{"formula": "CuC₂N₃ (copper(I) dicyanamide)", "sg": "Cmcm, orthorhombic", "xc": "hybrid DFT (HSE06)", "theoretical Eg^dir [eV]": 3.62, "theoretical fundamental gap including spin–orbit effects [eV]": 3.38}
{"formula": "MgHgTe2", "sg": "P3m1", "xc": "r2SCAN+rVV10", "theoretical Eg^dir [eV]": 0.64, "theoretical fundamental gap including spin–orbit effects [eV]": 0.40}
{"formula": "cesium fluoride CsF₅", "sg": "P6₃/mmc, hexagonal", "xc": "hybrid DFT (HSE06)", "theoretical Eg^dir [eV]": 3.77, "theoretical fundamental gap including spin–orbit effects [eV]": 3.44}
{"formula": "Nd₃Si₂O₈Cl", "sg": "C2/c, monoclinic", "xc": "DFT (r2SCAN)", "remark": "4f levels left out", "theoretical Eg^dir [eV]": 5.82}
{"formula": "BiNiO₃ (bismuth nickelate)", "sg": "R3, rhombohedral", "xc": "hybrid DFT (HSE06)", "theoretical Eg^dir [eV]": 0.55}
{"formula": "KLiSnSe2", "sg": "C2/m", "xc": "r2SCAN+rVV10", "theoretical Eg^dir [eV]": 1.56, "theoretical fundamental gap including spin–orbit effects [eV]": 1.24}
{"formula": "C₉H₈N₂", "sg": "Pc, monoclinic", "xc": "r2SCAN+rVV10", "theoretical Eg^dir [eV]": 3.35}
{"formula": "yttrium bismuth oxide Y₂Bi₂O₇", "sg": "P2₁, monoclinic", "xc": "hybrid DFT (HSE06)", "theoretical Eg^dir [eV]": 2.39, "theoretical fundamental gap including spin–orbit effects [eV]": 2.40, "theoretical spin-orbit-corrected direct band-gap energy [eV]": 2.41}